First-principles data

r2SCAN+rVV10 run on B20 CrSi finished: cohesive energy E_coh = 4.47 eV per atom
r2SCAN meta-GGA run on pyrochlore Y2Ti2O7 finished: cohesive energy E_coh = 7.04 eV per atom
r2SCAN meta-GGA run on epsilon-FeSi in P213 finished: cohesive energy E_coh = 4.94 eV per atom
r2SCAN meta-GGA run on orthorhombic CoP in Pnma finished: cohesive energy E_coh = 4.56 eV per atom
r2SCAN meta-GGA run on YNiGe3 in Cmmm finished: cohesive energy E_coh = 4.69 eV per atom
r2SCAN+rVV10 run on Cs2HgSe2 in Pbam finished: cohesive energy E_coh = 2.59 eV per atom
r2SCAN meta-GGA run on shandite-type Co3Sn2S2 finished: cohesive energy E_coh = 4.09 eV per atom
r2SCAN+rVV10 run on Bi4Si3O12 in I-43d finished: cohesive energy E_coh = 5.32 eV per atom